Calculated properties

We ran r2SCAN on Rb2Nb3O5Cl7 (space group C2/c) and found that its electron density-of-states effective mass is 8.7 m₀, its electron effective density of states (Nc) at 300 K is 6.4e+20 per cm³, its gap to the next-higher conduction band is 0.00 eV, its m_h is 5.2 m₀, its m_dh* is 5.8 m₀ and its N_V (300 K) is 3.5e+20 per cm³.

When Ca5Zr3F22 (space group P21212) is calculated with r2SCAN, the electron density-of-states effective mass is 29 m₀, the electron effective density of states (Nc) at 300 K is 4e+21 per cm³, the gap to the next-higher conduction band is 0.00 eV, the m_h is 10 m₀, the m_dh* is 10 m₀ and the N_V (300 K) is 8.2e+20 per cm³.

When C5H6OS (space group P212121) is calculated with r²SCAN+rVV10, the electron density-of-states effective mass is 7.1 m₀, the electron effective density of states (Nc) at 300 K is 4.8e+20 per cm³, the gap to the next-higher conduction band is 0.00 eV, the m_h is 5.5 m₀, the m_dh* is 5.8 m₀ and the N_V (300 K) is 3.5e+20 per cm³.

We ran r²SCAN+rVV10 on Rb2PoCl4 (space group I4/mmm) and found that its electron density-of-states effective mass is 3.1 m₀, its electron effective density of states (Nc) at 300 K is 1.4e+20 per cm³, its gap to the next-higher conduction band is 0.42 eV, its m_h is 2.9 m₀, its m_dh* is 2.7 m₀ and its N_V (300 K) is 1.1e+20 per cm³.

We ran r²SCAN+rVV10 on GdBrF2 (space group R-3m) and found that its electron density-of-states effective mass is 38 m₀, its electron effective density of states (Nc) at 300 K is 5.8e+21 per cm³, its spacing of the two lowest conduction bands in the spin channel of the CBM is 0.00 eV, its separation between the spin-up and spin-down conduction band minima is 1.71 eV, its m_h is 2.3 m₀ and its m_dh* is 3.6 m₀.

When Ba4Y2Fe2O11 (space group Pmc21) is calculated with r²SCAN+U, the electron density-of-states effective mass is 6.5 m₀, the electron effective density of states (Nc) at 300 K is 4.1e+20 per cm³, the spacing of the two lowest conduction bands in the spin channel of the CBM is 0.00 eV, the separation between the spin-up and spin-down conduction band minima is 0.67 eV, the m_h is 3.1 m₀ and the m_dh* is 2.5 m₀.

When Li2PtBr6 (space group P-31m) is calculated with r²SCAN+rVV10, the electron density-of-states effective mass is 8.1 m₀, the electron effective density of states (Nc) at 300 K is 5.8e+20 per cm³, the gap to the next-higher conduction band is 0.01 eV, the m_h is 2.0 m₀, the m_dh* is 4.4 m₀ and the N_V (300 K) is 2.3e+20 per cm³.

We ran r²SCAN+rVV10 on SbPCl4F6 (space group P4/n) and found that its electron density-of-states effective mass is 2.5 m₀, its electron effective density of states (Nc) at 300 K is 1e+20 per cm³, its gap to the next-higher conduction band is 0.16 eV, its m_h is 12 m₀, its m_dh* is 18 m₀ and its N_V (300 K) is 1.9e+21 per cm³.

When ErBi2O4Cl (space group P4/mmm) is calculated with r2SCAN, the electron density-of-states effective mass is 0.29 m₀, the electron effective density of states (Nc) at 300 K is 4e+18 per cm³, the gap to the next-higher conduction band is 2.29 eV, the m_h is 1.0 m₀, the m_dh* is 2.0 m₀ and the N_V (300 K) is 6.9e+19 per cm³.

When Cs2KAgO2 (space group Pnnm) is calculated with r²SCAN+rVV10, the electron density-of-states effective mass is 0.68 m₀, the electron effective density of states (Nc) at 300 K is 1.4e+19 per cm³, the gap to the next-higher conduction band is 0.18 eV, the m_h is 5.1 m₀, the m_dh* is 6.4 m₀ and the N_V (300 K) is 4e+20 per cm³.

When BaCdCoF6 (space group P-31c) is calculated with r²SCAN+U, the electron density-of-states effective mass is 0.39 m₀, the electron effective density of states (Nc) at 300 K is 6.1e+18 per cm³, the spacing of the two lowest conduction bands in the spin channel of the CBM is 0.47 eV, the separation between the spin-up and spin-down conduction band minima is 0.06 eV, the m_dh* is 21 m₀ and the N_V (300 K) is 2.4e+21 per cm³.

When Cu2MoSe4 (space group P-42m) is calculated with r²SCAN+rVV10, the electron density-of-states effective mass is 1.7 m₀, the electron effective density of states (Nc) at 300 K is 5.7e+19 per cm³, the gap to the next-higher conduction band is 0.36 eV, the m_h is 1.0 m₀, the m_dh* is 2.2 m₀ and the N_V (300 K) is 8.1e+19 per cm³.

When FeB12H12 (space group P-1) is calculated with r²SCAN+rVV10, the electron density-of-states effective mass is 13 m₀, the electron effective density of states (Nc) at 300 K is 1.2e+21 per cm³, the spacing of the two lowest conduction bands in the spin channel of the CBM is 0.00 eV, the m_h is 13 m₀, the m_dh* is 17 m₀ and the N_V (300 K) is 1.8e+21 per cm³.

When K2AuH3 (space group C2/c) is calculated with r2SCAN, the electron density-of-states effective mass is 0.54 m₀, the electron effective density of states (Nc) at 300 K is 9.9e+18 per cm³, the gap to the next-higher conduction band is 1.68 eV, the m_h is 2.3 m₀, the m_dh* is 4.4 m₀ and the N_V (300 K) is 2.3e+20 per cm³.

We ran r2SCAN on Y3TaO7 (space group Cmcm) and found that its electron density-of-states effective mass is 4.4 m₀, its electron effective density of states (Nc) at 300 K is 2.3e+20 per cm³, its gap to the next-higher conduction band is 0.00 eV, its m_h is 1.8 m₀, its m_dh* is 2.0 m₀ and its N_V (300 K) is 7.2e+19 per cm³.

When La4O4SeS2 (space group Amm2) is calculated with r2SCAN, the electron density-of-states effective mass is 0.91 m₀, the electron effective density of states (Nc) at 300 K is 2.2e+19 per cm³, the gap to the next-higher conduction band is 0.53 eV, the m_h is 1.2 m₀, the m_dh* is 1.6 m₀ and the N_V (300 K) is 5.1e+19 per cm³.

We ran r2SCAN on Rb3MnH5 (space group I4/mcm) and found that its electron density-of-states effective mass is 3.4 m₀, its electron effective density of states (Nc) at 300 K is 1.6e+20 per cm³, its spacing of the two lowest conduction bands in the spin channel of the CBM is 0.00 eV, its m_h is 1.6 m₀, its m_dh* is 1.4 m₀ and its N_V (300 K) is 4.2e+19 per cm³.

We ran r2SCAN on Tl2Cu2HfS4 (space group C2/m) and found that its electron density-of-states effective mass is 0.80 m₀, its electron effective density of states (Nc) at 300 K is 1.8e+19 per cm³, its gap to the next-higher conduction band is 0.75 eV, its m_h is 1.1 m₀, its m_dh* is 2.3 m₀ and its N_V (300 K) is 8.9e+19 per cm³.

We ran r2SCAN on Na3Ag2SbO6 (space group C2/m) and found that its electron density-of-states effective mass is 15 m₀, its electron effective density of states (Nc) at 300 K is 1.5e+21 per cm³, its spacing of the two lowest conduction bands in the spin channel of the CBM is 0.05 eV, its m_h is 6.3 m₀, its m_dh* is 9.4 m₀ and its N_V (300 K) is 7.3e+20 per cm³.

When Na3BiPu2S6 (space group C2/m) is calculated with r2SCAN, the electron density-of-states effective mass is 11 m₀, the electron effective density of states (Nc) at 300 K is 8.9e+20 per cm³, the spacing of the two lowest conduction bands in the spin channel of the CBM is 0.00 eV, the m_dh* is 21 m₀, the N_V (300 K) is 2.5e+21 per cm³ and the separation of the two highest valence bands in the VBM spin channel is 0.00 eV.

When CsCdHSe2 (space group Cmme) is calculated with r²SCAN+rVV10, the electron density-of-states effective mass is 0.24 m₀, the electron effective density of states (Nc) at 300 K is 3e+18 per cm³, the gap to the next-higher conduction band is 0.95 eV, the m_h is 1.1 m₀, the m_dh* is 1.8 m₀ and the N_V (300 K) is 6.1e+19 per cm³.

When SrBrCl (space group P21/m) is calculated with r²SCAN+rVV10, the electron density-of-states effective mass is 0.37 m₀, the electron effective density of states (Nc) at 300 K is 5.7e+18 per cm³, the gap to the next-higher conduction band is 0.25 eV, the m_h is 2.0 m₀, the m_dh* is 4.6 m₀ and the N_V (300 K) is 2.5e+20 per cm³.

When NaSrTlSn (space group F-43m) is calculated with r2SCAN, the electron density-of-states effective mass is 0.95 m₀, the electron effective density of states (Nc) at 300 K is 2.3e+19 per cm³, the gap to the next-higher conduction band is 0.42 eV, the m_h is 0.14 m₀, the m_dh* is 1.6 m₀ and the N_V (300 K) is 5.1e+19 per cm³.

We ran r²SCAN+U on CoCr2TiO6 (space group R3) and found that its electron density-of-states effective mass is 12 m₀, its electron effective density of states (Nc) at 300 K is 1.1e+21 per cm³, its spacing of the two lowest conduction bands in the spin channel of the CBM is 0.00 eV, its separation between the spin-up and spin-down conduction band minima is 0.03 eV, its m_h is 12 m₀ and its m_dh* is 20 m₀.

We ran r²SCAN+U on MgCrV(PO4)2F2 (space group P1) and found that its electron density-of-states effective mass is 4.6 m₀, its electron effective density of states (Nc) at 300 K is 2.5e+20 per cm³, its spacing of the two lowest conduction bands in the spin channel of the CBM is 1.00 eV, its separation between the spin-up and spin-down conduction band minima is 1.29 eV, its m_h is 43 m₀ and its m_dh* is 15 m₀.

We ran r2SCAN on AcPa2NpO8 (space group I-4m2) and found that its electron density-of-states effective mass is 3.3 m₀, its electron effective density of states (Nc) at 300 K is 1.5e+20 per cm³, its spacing of the two lowest conduction bands in the spin channel of the CBM is 0.05 eV, its m_h is 6.3 m₀, its m_dh* is 8.4 m₀ and its N_V (300 K) is 6.1e+20 per cm³.

When B3N3H3Br3 (space group Pnma) is calculated with r²SCAN+rVV10, the electron density-of-states effective mass is 2.6 m₀, the electron effective density of states (Nc) at 300 K is 1e+20 per cm³, the gap to the next-higher conduction band is 0.00 eV, the m_h is 3.3 m₀, the m_dh* is 6.7 m₀ and the N_V (300 K) is 4.3e+20 per cm³.

When Ba2ScGaTe5 (space group Cmc21) is calculated with r²SCAN+rVV10, the electron density-of-states effective mass is 0.41 m₀, the electron effective density of states (Nc) at 300 K is 6.5e+18 per cm³, the gap to the next-higher conduction band is 0.28 eV, the m_h is 0.85 m₀, the m_dh* is 1.1 m₀ and the N_V (300 K) is 2.8e+19 per cm³.

When PtS2 (space group Fd-3m) is calculated with r2SCAN, the electron density-of-states effective mass is 1.4 m₀, the electron effective density of states (Nc) at 300 K is 4.2e+19 per cm³, the gap to the next-higher conduction band is 0.00 eV, the m_h is 2.2 m₀, the m_dh* is 14 m₀ and the N_V (300 K) is 1.3e+21 per cm³.

When C10H16CoO10 (space group P-1) is calculated with r²SCAN+U+rVV10, the electron density-of-states effective mass is 12 m₀, the electron effective density of states (Nc) at 300 K is 1.1e+21 per cm³, the spacing of the two lowest conduction bands in the spin channel of the CBM is 0.11 eV, the separation between the spin-up and spin-down conduction band minima is 0.17 eV, the m_h is 6.6 m₀ and the m_dh* is 6.4 m₀.

We ran r2SCAN on Na2TlInO4 (space group P2/m) and found that its electron density-of-states effective mass is 0.29 m₀, its electron effective density of states (Nc) at 300 K is 3.9e+18 per cm³, its gap to the next-higher conduction band is 3.68 eV, its m_h is 3.7 m₀, its m_dh* is 8.4 m₀ and its N_V (300 K) is 6.1e+20 per cm³.

We ran r2SCAN on Na2MgSn (space group P63/mmc) and found that its electron density-of-states effective mass is 0.41 m₀, its electron effective density of states (Nc) at 300 K is 6.6e+18 per cm³, its gap to the next-higher conduction band is 2.40 eV, its m_h is 0.52 m₀, its m_dh* is 2.4 m₀ and its N_V (300 K) is 9.4e+19 per cm³.